Simulation summary

LAK run on HfTi₂VO₈ (P-4m2) finished: density of states within about 0.4 eV of the Fermi level = 0.234 states/eV per atom, spin polarisation near the Fermi level = 99.32 %, largest spin moment on one atom = 1.038 μB